First-principles data

compound, symmetry, case, functional, remark, result, lab value
InGa3As4, R3m, on the lattice of InGa3Sb4, r2SCAN+rVV10, -, theoretical band-gap energy 0.00 eV, "In0.25Ga0.75As (alloy, F-43m): band gap 1.18 eV (film, strained on GaAs, optical measurement)"
V2SiN2S2, P-6m2, -1.6% biaxial strain in the (0001) plane, MACE-MPA-0 (machine-learned potential), -, volume per atom 11.4 A^3/atom, -
Ti4Cu5Ni, P4/mmm, -, DFT-PBEsol, -, electron spin polarization in an energy window around E_F 9.76 %, -
Zn2AsBr, P3m1, -, hybrid DFT (HSE06), -, theoretical band-gap energy 0.00 eV, -
PbSiC2, R3m, -2% biaxial strain in the (0001) plane, PBE0@PBE, -, theoretical band-gap energy 1.75 eV, -
KTaS3, R3c, -, DFT-PBE, -, average electron effective mass 0.57 mₑ, -
WMo3S8, P-6m2, +2% biaxial strain in the (0001) plane, GFN1-xTB (tight binding), doubtful: it relaxed to a cell whose proportions differ from the given one's by over 8%, hole effective mass (harmonic mean over directions) 0.815 mₑ; total energy per atom referenced to zero strain 8.479 meV/atom; mean in-plane stress (negative in compression) 3.751 GPa, -
W2SeTe3, P3m1, -, GW (G₀W₀@PBEsol), -, theoretical band-gap energy 1.03 eV, -